Calculated properties

Ru (0001), bare, reaction Ru(tmm)(CO)3 → Ru(tmm)(CO)2* + CO* (Ru(tmm)(CO)3 = tricarbonyl(trimethylenemethane)ruthenium) at a full inhibitor layer of 1-hexyne (bound by BuCCH → C6H9* + ½ H2; 6.3 per nm²), less one molecule per cell,, 1.57 nm² cell, gas at 10 Pa | transition-state theory on r2SCAN+rVV10 (remark: not checked against measurements; from a constrained structure, not a true saddle; other bonds change too; the top may be a constrained point on the way into the layer; with estimated vibrations) | log10 of the pre-exponential factor for the reaction from the adsorbed state in s⁻¹ at 250 °C 12.5 | log k (base 10, k in s⁻¹) for the surface reaction from the adsorbed state at 250 °C -19.1
amorphous SiO2 with 4.1 OH per nm², reaction Mo(CO)6 → Mo(CO)5* + CO at a full inhibitor layer of acetic acid (bound by AcOH + OH* → C2H3O2* + H2O; 3.4 per nm²), 1.45 nm² cell, gas at 10 Pa | transition-state theory on r2SCAN+rVV10 (remark: not checked against measurements; one patch of a glass that a learned potential made; the slab has a lower form; with estimated vibrations) | log10 of the pre-exponential factor for the reaction from the adsorbed state in s⁻¹ at 250 °C 12.5 | log k (base 10, k in s⁻¹) for the surface reaction from the adsorbed state at 250 °C -1.4
a-Si3N4 surface bearing 4.3 NH2 groups and 4.3 NH groups per nm², reaction [C2H3O2]* + HfCpCl3 → Cl* + [C2H3O2]Hf(C5H5)Cl2 (HfCpCl3 = trichloro(cyclopentadienyl)hafnium) at a full inhibitor layer of acetic acid (bound by AcOH + NH2* → C2H3O2* + NH3; 4.3 per nm²), less one molecule per cell,, 1.16 nm² cell, gas at 10 Pa | transition-state theory on r2SCAN+rVV10 (remark: not checked against measurements; its edge-sharing tetrahedra may be unusually reactive; one patch of a glass that a learned potential made; the slab has a lower form; with estimated vibrations) | log10 of the pre-exponential factor for the reaction from the adsorbed state in s⁻¹ at 250 °C 13.1 | log k (base 10, k in s⁻¹) for the surface reaction from the adsorbed state at 250 °C -7.6
amorphous HfO2 with 6.7 OH per nm², reaction [C5H7O2]* + HfCl4 → Cl* + [C5H7O2]HfCl3* at a full inhibitor layer of acetylacetone (enol) (bound by Hacac + OH* → C5H7O2* + H2O; 3.3 per nm²), less one molecule per cell,, 1.19 nm² cell, gas at 10 Pa | transition-state theory on r2SCAN+rVV10 (remark: not checked against measurements; a surface atom is drawn up, over an unknown barrier; from a constrained structure, not a true saddle; one patch of a glass that a learned potential made; the top lies beyond the product, and no barrier on the way was located; with estimated vibrations) | log10 of the pre-exponential factor for the reaction from the adsorbed state in s⁻¹ at 250 °C 13.1
W (110), bare, reaction WCl5 → WCl4* + Cl* at a full inhibitor layer of acetic acid (bound by AcOH → C2H3O2* + ½ H2; 7.4 per nm²), 1.48 nm² cell, gas at 10 Pa | transition-state theory on r2SCAN+rVV10 (remark: not checked against measurements; from a constrained structure, not a true saddle; the adsorbed precursor is ionized, so this holds only at about one per cell; with estimated vibrations) | log10 of the pre-exponential factor for the reaction from the adsorbed state in s⁻¹ at 400 °C 12.6 | log k (base 10, k in s⁻¹) for the surface reaction from the adsorbed state at 400 °C -27.6
OH-terminated amorphous Al2O3 (7.2 OH nm⁻²), reaction Mo(CO)6 → Mo(CO)5* + CO at a full inhibitor layer of benzotriazole (bound by benzotriazole + OH* → C6H4N3* + H2O; 3.6 per nm²), less one molecule per cell,, 1.11 nm² cell, gas at 10 Pa | transition-state theory on r2SCAN+rVV10 (remark: not checked against measurements; one patch of a glass that a learned potential made; the slab has a lower form; with estimated vibrations) | log10 of the pre-exponential factor for the reaction from the adsorbed state in s⁻¹ at 250 °C 11.9 | log k (base 10, k in s⁻¹) for the surface reaction from the adsorbed state at 250 °C -1.6
Mo (110), bare, reaction MoCp2H2 → C10H11Mo* + H* (by C-H scission; MoCp2H2 = bis(cyclopentadienyl)dihydridomolybdenum) at a full inhibitor layer of butanethiol (bound by BuSH → C4H9S* + ½ H2; 5.9 per nm²), 1.54 nm² cell, gas at 10 Pa | transition-state theory on r2SCAN+rVV10 (remark: not checked against measurements; a structure isn't fully relaxed; from a constrained structure, not a true saddle; the inhibitors move aside, over an unknown barrier; with estimated vibrations) | log10 of the pre-exponential factor for the reaction from the adsorbed state in s⁻¹ at 250 °C 11.9 | log k (base 10, k in s⁻¹) for the surface reaction from the adsorbed state at 250 °C -34.5
OH-terminated amorphous Ta2O5 (4.7 OH nm⁻²), reaction MoO2Br2 → MoO2Br* + Br*, 1.27 nm² cell, gas at 10 Pa | transition-state theory on r2SCAN+rVV10 (remark: this method missed its lab check on sticking probabilities; a higher saddle may lie on the way; includes a surface proton's move; one patch of a glass that a learned potential made; other bonds change too; the saddle may be that of another motion; the slab has a lower form; with estimated vibrations) | log10 of the pre-exponential factor for the reaction from the adsorbed state in s⁻¹ at 250 °C 13.5 | log k (base 10, k in s⁻¹) for the surface reaction from the adsorbed state at 250 °C 11.5
bare TiN(100), reaction [C2H3O2]* + Ru(chd)(CO)3 → [C2H3O2]Ru(chd)(CO)2* + CO (Ru(chd)(CO)3 = tricarbonyl(1,3-cyclohexadiene)ruthenium) at a full inhibitor layer of acetic acid (bound by AcOH → C2H3O2* + ½ H2; 5.6 per nm²), 1.78 nm² cell, gas at 10 Pa | transition-state theory on r2SCAN+rVV10 (remark: not checked against measurements; from a constrained structure, not a true saddle; its electronic state is in doubt; with estimated vibrations) | log10 of the pre-exponential factor for the reaction from the adsorbed state in s⁻¹ at 250 °C 11.3 | log k (base 10, k in s⁻¹) for the surface reaction from the adsorbed state at 250 °C -27.3
bare Cu(111), reaction Mo(cht)(CO)3 → Mo(cht)(CO)2* + CO* (Mo(cht)(CO)3 = tricarbonyl(cycloheptatriene)molybdenum), 0.88 nm² cell, gas at 10 Pa | transition-state theory on r2SCAN+rVV10 (remark: this method missed its lab check on sticking probabilities; a higher saddle may lie on the way; the adsorbed molecule has a nearly broken bond) | log10 of the pre-exponential factor for the reaction from the adsorbed state in s⁻¹ at 250 °C 12.7 | log k (base 10, k in s⁻¹) for the surface reaction from the adsorbed state at 250 °C 9.7
OH-terminated amorphous TiO2 (4.1 OH nm⁻²), reaction O-[C3H9Si]* + Ti(NMe2)4 → O-Ti(NMe2)3* + [C3H9Si]NMe2 (Ti(NMe2)4 = tetrakis(dimethylamido)titanium) at a full inhibitor layer of (dimethylamino)trimethylsilane (bound by SiMe3(NMe2) + H* → SiC3H9* + C2H7N; 3.4 per nm²), less one molecule per cell,, 1.46 nm² cell, gas at 10 Pa | transition-state theory on r2SCAN+rVV10 (remark: not checked against measurements; one patch of a glass that a learned potential made; with estimated vibrations) | log10 of the pre-exponential factor for the reaction from the adsorbed state in s⁻¹ at 250 °C 10.5 | log k (base 10, k in s⁻¹) for the surface reaction from the adsorbed state at 250 °C -9.9
Cu2O(100) with 5.6 bridging OH per nm² (a model of copper's native oxide), reaction [C6H6N]* + Hf(NMe2)4 → NMe2* + [C6H6N]Hf(NMe2)3 (Hf(NMe2)4 = tetrakis(dimethylamido)hafnium) at a full inhibitor layer of aniline (bound by aniline + OH* → C6H6N* + H2O; 4.2 per nm²), less one molecule per cell,, 1.43 nm² cell, gas at 10 Pa | transition-state theory on r2SCAN+rVV10 (remark: not checked against measurements; a higher saddle may lie on the way; an unconfirmed saddle; with estimated vibrations) | log10 of the pre-exponential factor for the reaction from the adsorbed state in s⁻¹ at 250 °C 8.8 | log k (base 10, k in s⁻¹) for the surface reaction from the adsorbed state at 250 °C -16.2